* the reaction SiH2Cl2* → SiH2Cl* + Cl* on Si-terminated NbSi2(10-12) precovered with 5.2 I per nm², 1.53 nm² cell: harmonic transition-state theory on RPBE//rev-vdW-DF2 (remark: the surface itself rearranges) log10 of the backward rate constant in s⁻¹ (300 °C, per site at unit coverages) -4.7, log10 of the reaction probability per collision from the gas (300 °C, if the layer doesn't block it) -20.2
* the reaction Mo(C6H6)(CO)3* → Mo(CO)3* + C6H6* on Mo(110) precovered with 11.4 O per nm², 1.75 nm² cell: harmonic transition-state theory on RPBE//rev-vdW-DF2 (remark: the layer rearranges into a higher form than its reference, and a lower one may exist; the layer has a lower arrangement that the search missed; the surface itself rearranges; only an estimate, as no saddle converged) log10 of the backward rate constant in s⁻¹ (300 °C, per site at unit coverages) -8.7
* decomposition of the SiH adsorbate to H and Si adatoms on ruthenium (10-15): harmonic transition-state theory on rev-vdW-DF2 (remark: this method missed its lab check on barriers) log10 of the backward rate constant in s⁻¹ (300 °C, per site at unit coverages) 9.4
* Al(Me-amd)I2(ads) → AlI2(ads) + Me-amd(ads) on IrAl(110) (Al/Ir-terminated), Me-amd: N,N'-dimethylacetamidinate: harmonic transition-state theory on r2SCAN+rVV10//rev-vdW-DF2 (remark: the same calculation in rev-vdW-DF2 missed its lab check on barriers) log10 of the backward rate constant in s⁻¹ (300 °C, per site at unit coverages) 11.0, log10 of the reaction probability per collision from the gas (300 °C) 0.0